Calculated properties

amorphous InGaZnO4 with 6.9 OH/nm², band of the wag of SiH2 bonded to two O (mixed with the antisymmetric Si-O stretch of O bonded to Ga and Si; one mode per cell) at the reacting site after the step O-H* + O-SiH2(NHtBu)* → (O)2SiH2* + tBuNH2 (earlier: SiH2(NHtBu)2 binds at O-H and loses NHtBu as tBuNH2), 1.2 nm² cell
functional: r2SCAN+rVV10
remark: one small patch, and a learned potential made the glass; the product may have lower forms
share of the named motion in the band: 54 %

a shorted capacitor of wurtzite Zn0.67Mg0.33O (0001) between Re(0001) electrodes, 8 cation planes thick, ordered alloy with zigzag chains of the rarer cation, hcp Re strained to fit the film, single domain
functional: r2SCAN+rVV10
remark: not checked against measurements
lower principal strain of the electrode to fit the film (positive if tensile): 1.7 %
higher principal strain of the electrode to fit the film (positive if tensile): 1.8 %

Co(0001) with 4.8 Cl/nm² on the terrace, etch step *CoCl + *Cl → CoCl2(g) (the Co is an adatom, and takes Cl from the terrace), 0.84 nm² cell
functional: r2SCAN+rVV10
remark: not checked against measurements; a lower path may exist; the open-shell product is less sure; the saddle may be that of another motion
overall barrier (largest rise from any state to a later one, desorption included): 2.83 eV

amorphous SiO2 with 4.1 OH/nm², band of the O-H stretch of OH bonded to Si (one mode per cell) at the reacting site before the step (O)2Hf(NEtMe)2* + H2O → (O)2Hf(NEtMe)(OH)* + HNEtMe (earlier: Hf(NEtMe)4 binds at O-H and loses NEtMe as HNEtMe, then the grafted group loses NEtMe as HNEtMe to another O-H), 1.5 nm² cell
functional: r2SCAN+rVV10
remark: one small patch, and a learned potential made the glass
mean length of the stretching bonds: 0.961 Å
Cartesian force constant between the bond's two atoms (along the bond): 50.1 eV/Å²

tetragonal RuO2 [P42/mnm, #136], brittle cleavage parallel to the (110) crystallographic plane, rutile-type structure, cut between atomic planes 0.70 Å apart, with O outermost on both sides
functional: PBEsol on rescaled r2SCAN geometries
remark: not checked against measurements; alternating moments, which are left out, would lower it
rigid work of separation (both faces together, unrelaxed): 3.13 J/m²
peak traction (in rigid separation, estimated at r2SCAN's peak opening): 30.9 GPa

isolated slab with 6 metal-atom layers built from bulk ferroelectric Pca21 ZrO2 in the (100) orientation, polar axis c, 1×2 cell, bare, doped with 2 In for Zr and 1 O vacancy per 51 Å² cell, dopants in the second cation layer
functional: PBEsol on r2SCAN+rVV10 geometries
remark: not checked against measurements
solution energy (taking up bixbyite In2O3 and giving off monoclinic ZrO2): 0.607 eV per In
change on doping in the vacuum-level step (face near the dopants minus far face): 0.15 eV

rutile GeO2, Hg dopant on a Ge site, charge -1, spin 1/2, about D2h symmetry, nucleus: Ge with 6 O at 1.85 to 1.90 Å, 3.45 Å from the atom with the most spin, mean of 4 alike
functional: HSE06
remark: the isotropic part lacks core polarization
isotropic ⁷³Ge hyperfine coupling a: 1.95 MHz
axial ⁷³Ge hyperfine coupling b (A∥ = a + 2b): -0.15 MHz

ordered Hf0.5Zr0.5O2 [Pc, #7], pair made of a W dopant on a Hf site and a La dopant on a Zr site, polar orthorhombic phase, Hf and Zr in alternate (001) planes, charge -2, spin 3/2, about C1 symmetry, nucleus: O with 2 Zr at 2.01 to 2.14 Å and 1 W at 2.06 Å, 2.06 Å from the atom with the most spin
functional: DD-PBE0 on HSE06 geometries
remark: the sign means little, as η is near 1
quadrupole coupling eQVzz/h of ¹⁷O: -2.04 MHz

wurtzite AlN [P63mc, #186], pair made of H in an interstitial position and a Mg dopant on an Al site, charge +1, spin 1/2, about Cs symmetry, nucleus: Al with 4 N at 1.89 Å, 2.9 Å from the atom with the most spin
functional: HSE06
remark: rough, as it's sensitive to the k-mesh; the isotropic part lacks core polarization
isotropic ²⁷Al hyperfine coupling a: 7.93 MHz
axial ²⁷Al hyperfine coupling b (A∥ = a + 2b): 0.44 MHz

reaction Pt(CH3)3(Cp)* + O* → Pt(cyclo[CCHCHCHCH])(CH3)3* + OH* on Pt(111)
functional: harmonic transition-state theory on r2SCAN+rVV10//rev-vdW-DF2
remark: the same calculation in rev-vdW-DF2 missed its lab check on barriers
log10 of the forward rate constant in s⁻¹ (200 °C, per site at unit coverages): 2.4
log10 of the forward rate constant in s⁻¹ (300 °C, per site at unit coverages): 4.3
log10 of the forward rate constant in s⁻¹ (400 °C, per site at unit coverages): 5.6

perovskite BaTiO3 with 1 K for Ba and 1 Nb for Ti in 8 formula units, one quasi-random cell, stress-free, space group Cm, pseudocubic axes a ≤ b ≤ c
functional: PBEsol
remark: the same calculation in r2SCAN+rVV10 missed its lab check; the cell is polar, so this may be a frozen ferroelectric's response
soft-mode frequency along a: 125 cm-1
soft-mode frequency along b: 125 cm-1
soft-mode frequency along c: 166 cm-1
soft-mode share of the ionic permittivity along a: 0.18
soft-mode share of the ionic permittivity along b: 0.18
soft-mode share of the ionic permittivity along c: 0.22

Si(111) surface capped with one H per outermost atom and then modified by adding HF at an areal density of 1.7 nm⁻², recoil ejection of Si from the surface, kick along the outward normal to the Si atom and not to its ligands, which has 1 Si-Si, 2 Si-F and 1 Si-H bonds to the surface or its ligands and lies 0.65 Å below the highest atom, 1.15 nm² cell at 0 K
functional: r2SCAN molecular dynamics
remark: this method missed its lab check on differences between elements' cohesive energies; may be off, as the trajectory didn't conserve energy well; it passes close to another atom; from the kinematics of one elastic head-on hit from behind, so not a sputtering threshold
minimum He ion energy to give the threshold recoil: 11.6 eV
minimum Ne ion energy to give the threshold recoil: 5.22 eV
minimum Ar ion energy to give the threshold recoil: 5.24 eV
minimum Kr ion energy to give the threshold recoil: 6.76 eV
minimum Xe ion energy to give the threshold recoil: 8.75 eV
minimum electron energy to give the threshold recoil: 61.4 keV

one adsorbed Sb atom on an Cu(110) substrate
functional: r2SCAN+rVV10
remark: this method missed its lab check on barriers
hopping diffusion barrier in the easiest direction: 0.339 eV
hopping diffusion barrier in the second easiest direction: 1.528 eV
barrier for exchange with a surface atom: 0.549 eV

amorphous Ga-Zn oxide (Ga:Zn = 1:1), Ga atom (bonded to 4 O; to 5 O without the defect; 1.95 Å from the defect) at an O vacancy (charge +2; the missing O was bonded to 2 Ga and 1 Zn; nearest metals Ga at 1.9 Å, Zn at 2.0 Å, Ga at 2.7 Å, Ga at 3.3 Å and Zn at 3.4 Å)
functional: r²SCAN
remark: not checked against measurements; a learned potential made the glass; without the cell's charged background, about 0.2 eV higher per unit of positive charge; with the core hole its sign may differ
initial-state Ga 1s binding-energy shift (relative to its element's mean in the defect-free film): -0.02 eV
initial-state Ga 1s binding-energy shift (relative to the same atom without the defect): -0.18 eV

cubic Mo3Si [Pm-3n, #223], Na interstitial migration
functional: PBEsol on r2SCAN geometries
remark: not checked against measurements
migration barrier (in all three dimensions): 0.55 eV
solution energy at the highest saddle (against bulk Na): 10.18 eV

fluorinated β-phase Ga2O3(010) with terminal and bridging F densities of 2.9 and 8.7 per nm², Si atom (in C3H9Si; bonded to 3 C, and to F of the surface) of reacted SiMe3Cl (split into C3H9Si (on F) and Cl (on Ga)), coverage 0.73 per nm²
functional: HSE06 ΔSCF on r2SCAN+rVV10 geometries
remark: not checked against measurements; the surface is metastable, as it has a lower form; other products may be lower
core-level Si 2p3/2 binding-energy shift (relative to Si bonded to 3 C and Cl in gaseous SiMe3Cl): 0.61 eV

amorphous HfO2 film on amorphous InGaZn4O7, Ga atom (bonded to 3 O at 1.86 to 1.92 Å and 1 N at 1.87 Å; bonded to the added N; 0.6 Å into the amorphous InGaZn4O7 from the interface) at an O vacancy with added N (charge -1; 0.9 Å into the amorphous InGaZn4O7 from the interface) in a stack
functional: PBEsol ΔSCF on HSE06 geometries
remark: atoms' shifts narrowly missed their lab check; one small model of the interface
core-level Ga 2p binding-energy shift (relative to the mean line inside the amorphous InGaZn4O7 without the defect): -0.59 eV
initial-state part of the Ga 2p shift (relative to the mean line inside the amorphous InGaZn4O7 without the defect): -0.39 eV
final-state (screening) part of the Ga 2p shift (relative to the mean line inside the amorphous InGaZn4O7 without the defect): -0.20 eV

amorphous In-Zn mixed oxide with a molar In-to-Zn ratio of 1:3, O atom (bonded to 1 In and 3 Zn; 2.86 Å from the defect) at interstitial H (charge -1; as a hydroxyl; nearest metals Zn at 2.4 Å, Zn at 2.7 Å, Zn at 2.7 Å, In at 2.8 Å and In at 2.9 Å)
functional: HSE06 on r2SCAN geometries
remark: such values missed their lab check; a learned potential made the glass; it may ionize in a larger cell; metals trap two of the electrons, and in HSE06 such forms are almost never as stable as charge +1; includes a lasting rearrangement of the glass
quadrupole coupling C_Q of ¹⁷O: 1.95 MHz

diffusion of the interstitial F along the (101)[010] symmetric tilt grain boundary in θ-CuAl2
functional: PBEsol
remark: not checked against measurements; a lower structure of the clean boundary exists
segregation energy from the same defect in bulk CuAl2 (negative if bound): -0.47 eV

free-standing defect-free H-phase MoS2 monolayer with one In adatom, at 2% biaxial tensile strain
functional: rev-vdW-DF2 on r2SCAN+rVV10 geometries
remark: the same calculation in r2SCAN+rVV10 missed its lab check
binding energy (at its deepest site, against the free atom, positive if bound): 1.58 eV
energy relative to the free atom (at the transition state for passing through): 4.09 eV

HCOO(ads) on Rh(100)
functional: optB88-vdW//rev-vdW-DF2
remark: the same calculation in rev-vdW-DF2 missed its lab check
formation energy (against H2O(g), CH4(g) and H2(g)): 0.87 eV

the gas-phase protolysis NbH2F3 + H2 → NbH3F2 + HF
functional: PBE0-D3(BJ)//ωB97X-D3(BJ)
remark: the same calculation in ωB97M-V missed its lab check on transition metals' reaction enthalpies
reaction enthalpy at 298 K: 108.3 kJ/mol

exit-channel complex of the gas-phase protolysis Mo(N(CH3)2)4 + N2H4 ⟶ Mo(N(CH3)2)3(NH2NH) + HN(CH3)2, singlet
functional: ωB97X-D3(BJ)
entropy at 298 K and 1 bar relative to the separated reactants: -172.6 J/(mol K)
total Hirshfeld charge on the first reactant's atoms: 0.08 e

TS2 for H3PO4-assisted Si–Ge hydrolysis of SiH3-GeH3 (SiGe cluster model) in water, 3 further explicit waters, etchant at 1 mol/L, direct path with no adduct; at this point: 2 H transfers
functional: B3LYP-D4/C-PCM
Si-Ge distance (bond to the leaving group): 4.156 Å
magnitude of the imaginary frequency: 865 cm-1